SbGa4PAs4 in R3m by GFN1-xTB (tight binding) -> atomic volume 25 Å³ per atom
barium strontium magnesium telluride (BaSr2MgTe4) in P2/m by DFT-HSE06 -> computed energy gap 2.1 eV
Sc2Pb intermetallic in P4/nmm by DFT-PBEsol -> computed energy gap 0.0 eV
scandium palladium antimonide (ScPd2Sb) in Fm-3m by sX-LDA -> average DOS within approximately ±0.2 eV of the Fermi level 0.205 states/eV per atom, average Fermi velocity 6.281 10⁵ m/s
AuZn3 in Pmm2 by DFT-PBEsol -> D_calc 11.08 g/cm³, average distance from each atom to its closest neighbor 2.685 Å, unit-cell edge length a 2.864 Å, length of lattice vector b 4.330 Å, unit-cell edge length c 4.750 Å, Zn-site bond length averaged over the 12 nearest neighbours 2.751 Å
CaSnO3 in R-3, -4.5% biaxial strain in the (0001) plane by rigid-ion Morse (force field) -> energy relative to the unstrained structure 48.64 meV atom⁻¹, mean in-plane stress σ∥ (positive = tensile) -13.34 GPa
YbMn2Ge2 in I4/mmm by DFT-r2SCAN (remark: not the ground state; doubtful) -> heat of formation -0.5 eV/atom
BiGe6As in R3m by DFT-PBEsol (remark: doubtful) -> average DOS within approximately ±0.2 eV of the Fermi level 0.492 states/eV per atom